DFT results

1. cubic Sc3YSb4 [Pm-3m]: DFT-PBEsol formation energy -1.01 eV/atom
2. TaNbC2 [P4/mmm]: vdW-DF-cx formation energy -0.72 eV/atom
3. otavite (CdCO3) [R-3c]: DFT-r2SCAN formation energy -1.52 eV/atom [lab value: formation enthalpy = -750.6 kJ/mol, or -1.556 eV/atom]
4. cubic perovskite NiCaH3: DFT-PBE formation energy -0.47 eV/atom